LaNi2GaAs (P4/nmm); r2SCAN meta-GGA; volume 17.0 Å³ per atom
Ca2Ag2IrO6 (C2/m); r2SCAN meta-GGA; volume 16.2 Å³ per atom